DFT-PBEsol predicts that SrPb5Te6 [C2/m] ((010) biaxial strain, ε = +3%) has an E_strain of 14.28 meV atom⁻¹ and a mean in-plane stress σ∥ (positive = tensile) of 2.140 GPa.